Computed values

formula; case; theory; remark; threshold recoil energy [eV]; ratio of the threshold recoil energy to the frozen-atom removal energy
initially clean Al(111) with 7.3 F atoms added per nm²; recoil ejection of AlF from the surface, AlF recoiling as a unit along the outward normal, bound to the surface by 3 Al–F bonds, its Al initially 1.58 Å below the uppermost atom, 0.83 nm² supercell at 0 K; r2SCAN molecular dynamics; "this method missed its lab check on differences between elements' cohesive energies; the threshold for a recoil of one of its atoms alone could be quite different"; 9.19; 1.34